{"compound": "non-crystalline SiO2 with 4.1 surface OH groups per square nanometer", "system": "reaction O-H* + Mo(cht)(CO)3 → O-Mo(CO)3(cht·H)* (Mo(cht)(CO)3 = tricarbonyl(cycloheptatriene)molybdenum) at a full inhibitor layer of (dimethylamino)trimethylsilane (bound by SiMe3(NMe2) + H* → SiC3H9* + C2H7N; 2.8 per nm²), less one molecule per cell,, cell footprint 1.45 nm², gas pressure set to 10 Pa", "method": "transition-state theory on HSE06-D3(BJ)//r2SCAN+rVV10", "remark": "not checked against measurements; from a constrained structure, not a true saddle; one patch of a glass that a learned potential made; the slab has a lower form; with estimated vibrations", "Ea(from adsorbed state, 250 °C) in the Arrhenius rate law [eV]": 1.50, "log10[k(250 °C)/s⁻¹] for the adsorbed precursor state reacting": -1.9, "log10 of the reverse rate constant in s⁻¹ at 250 °C": 5.5, "log10 of the site-normalised forward rate (s⁻¹) at 250 °C, reverse step neglected": -8.7}